Calculated properties

compound, space group, system, functional, result
Ca2PdH4, I4/mmm, -, DFT (r2SCAN), volume 12.4 Å3/atom
SrAgTeF, P4/nmm, "(100)-oriented surface, 8.6 Å film", DFT (LDA), E_vac − E_CBM 2.44 eV
TiS3, -, "neutral Ti antisite on the S site (4-fold site) in a sheet, 32-atom cell", hybrid DFT (HSE06), calculated width of the largest electronic gap close to E_F 0.782 eV; calculated occupied-unoccupied gap 0.782 eV; net spin magnetization integrated over the cell 2 μ_B; largest on-site spin moment 0.734 μ_B
BiSbSe3, Pmn21, "nanosheet, 2 layers", HSE06+D3(BJ), ionization potential 5.55 eV